DFT results

According to hybrid DFT (HSE06), BaDyCuTe3 (barium dysprosium copper telluride) (No. 63) (remark: 4f levels left out) has a computed E_gap of 1.1 eV.